DFT results

Calculations on tetragonal Rb2SrCl4 [I-42d] with r²SCAN yield a calculated density of 3.18 g/cc, an E_compound − E_competing phases of 33 meV per atom and a cohesive energy (E_coh) of 3.69 eV atom⁻¹.